Formula; Space group; Case; expt.; Theory; Remark; Result
NbWMo2Se8; Pmm2; +3% biaxial strain in the (010) plane, other dimensions held; -; r2SCAN; doubtful; near-Fermi-level density of states (DOS, window half-width ≈ 0.4 eV) 0.255 states/eV per atom
C36 Co2Nb; P6_3/mmc; +0.8% uniaxial strain along [1-100]; -; PBEsol; -; "near-Fermi-level density of states (DOS, window half-width ≈ 0.4 eV) 1.495 states/eV per atom; energy relative to the unstrained structure 0.785 meV/atom; tension-positive uniaxial stress 2.680 GPa"
orthorhombic Nb2Se5; Pbam; at 2 GPa; -; LDA; -; near-Fermi-level density of states (DOS, window half-width ≈ 0.4 eV) 0.285 states/eV per atom
Nb2TiTaO8; Pmmm; -; -; AM05; -; near-Fermi-level density of states (DOS, window half-width ≈ 0.4 eV) 0.488 states/eV per atom
trigonal AgSbOSe; P3m1; -; -; PBE+D3(BJ); -; near-Fermi-level density of states (DOS, window half-width ≈ 0.4 eV) 0.344 states/eV per atom
orthorhombic TaTiSi; Pnma; on the lattice of HfTaSi; -; SCAN; -; near-Fermi-level density of states (DOS, window half-width ≈ 0.4 eV) 0.578 states/eV per atom
orthorhombic NbZrHf2O8; Pmm2; +2% uniaxial strain along [100], other dimensions held; -; r2SCAN; doubtful; near-Fermi-level density of states (DOS, window half-width ≈ 0.4 eV) 0.252 states/eV per atom
cubic GeOSe; P2_13; on the lattice of ZrOSe; -; PBEsol; doubtful; near-Fermi-level density of states (DOS, window half-width ≈ 0.4 eV) 0.188 states/eV per atom
NiAs-type CrTe; -; spins ferromagnetic; CrTe (NiAs type, P63/mmc): ordered moment 2.45 μB (for Cr); r2SCAN; -; "near-Fermi-level density of states (DOS, window half-width ≈ 0.4 eV) 0.430 states/eV per atom; spin polarisation in the vicinity of the Fermi level 67.33 %; max. atomic spin moment ms 3.522 Bohr magnetons"
trigonal SnSi7C4Ge4; P3m1; +0.8% biaxial strain in the (0001) plane; -; PBE; -; near-Fermi-level density of states (DOS, window half-width ≈ 0.4 eV) 0.118 states/eV per atom
CrN; I4/mmm; -; -; r²SCAN+rVV10; doubtful; near-Fermi-level density of states (DOS, window half-width ≈ 0.4 eV) 0.137 states/eV per atom
trigonal ReMo2WS8; P3m1; -; -; PBE+D3(BJ); -; "near-Fermi-level density of states (DOS, window half-width ≈ 0.4 eV) 0.257 states/eV per atom; spin polarisation in the vicinity of the Fermi level 6.98 %; max. atomic spin moment ms 0.159 Bohr magnetons"